First-principles data

crystal; system; functional; remark; solution enthalpy referenced to the pure solute element [eV]
C54-TiSi2; selenium dissolved at low concentration; r2SCAN; "it replaces Si; with a chemical potential of 0.0 eV for the replaced atom"; 0.12